DFT results

crystal	space group	system	functional	remark	result
Σ5 (210)[001] symmetric tilt grain boundary in θ-CuAl2	-	-	r2SCAN	may include another fault beside the boundary	shortest Al–Al interatomic distance 2.61 Å; d_min(Al-Cu) 2.37 Å; shortest Cu–Cu interatomic distance 2.34 Å
Al	Fm-3m	in tension along [100], other stresses relaxed	r2SCAN	past the first instability in r2SCAN	shortest interatomic distance d(Al–Al) at the highest stress for pairs that were neighbours before straining 2.7 Å; d_max(Al–Al) at peak stress over the neighbour pairs of the undeformed lattice 3.22 Å
monoclinic Al13Ru4	#12	-	rev-vdW-DF2	-	minimum Al-Al distance 2.603 Å; shortest Al-Ru interatomic distance 2.460 Å; minimum Ru-Ru distance 3.193 Å
Σ5 (430)/(100)[001] asymmetric tilt grain boundary in CsCl-type RhAl	-	-	r2SCAN	-	shortest Al–Al interatomic distance 2.62 Å; d_min(Al-Rh) 2.43 Å; shortest Rh–Rh interatomic distance 2.63 Å
Σ51 (117)[1-10] symmetric tilt grain boundary in CsCl-type RuAl	-	-	r2SCAN	-	shortest Al–Al interatomic distance 2.67 Å; d_min(Al-Ru) 2.41 Å; shortest Ru–Ru interatomic distance 2.57 Å
orthorhombic Al3Ni5	#65	-	rev-vdW-DF2	-	minimum Al-Al distance 2.804 Å; shortest Al-Ni interatomic distance 2.386 Å; minimum Ni-Ni distance 2.493 Å
Σ37 (743)[-111] symmetric tilt grain boundary in CsCl-type IrAl	-	-	r2SCAN	may depend on the cell's size	shortest Al–Al interatomic distance 2.61 Å; d_min(Al-Ir) 2.43 Å; shortest Ir–Ir interatomic distance 2.67 Å
Σ3 (110) twist grain boundary in CsCl-type NiAl	-	-	r2SCAN	-	shortest Al–Al interatomic distance 2.62 Å; d_min(Al-Ni) 2.40 Å; shortest Ni–Ni interatomic distance 2.50 Å